At the rev-vdW-DF2 level, adsorbed CHOH on θ-CuAl<sub>2</sub>(101) with mixed Al/Cu termination shows a minimum adsorbate–surface C–Al distance of 1.97 angstrom, a minimum adsorbate–surface C–Cu distance of 2.01 angstrom, a minimum adsorbate–surface O–Al distance of 1.94 angstrom, a C–H bond length in the adsorbate of 1.10 angstrom, a C–O bond length in the adsorbate of 1.51 angstrom and an O–H bond length in the adsorbate of 0.98 angstrom.
At the rev-vdW-DF2 level, CH3 adsorbed on Al-terminated RuAl(100) precovered with 1.9 dmbd per nm² (1.61 nm² cell, dmbd: 2,3-dimethylbutadiene) shows a minimum adsorbate–surface C–Al distance of 2.01 angstrom and a C–H bond length in the adsorbate of 1.10 angstrom.